{"compound": "2H-tungsten(IV) selenide", "space_group": "P6₃/mmc, hexagonal", "system": "chlorine–vacancy defect pair (Cl_Se–v_Se), 2H polytype, at the measured lattice, charge -1, atom: Se with 3 W at 2.53 to 2.60 Å and 1 Cl at 3.20 Å, 3.2 Å from the defect", "method": "PBEsol ΔSCF on r²SCAN geometries", "remark": "such values missed their lab check, which had only other elements", "core-level Se 3d binding-energy shift (relative to the perfect crystal) [eV]": -0.49}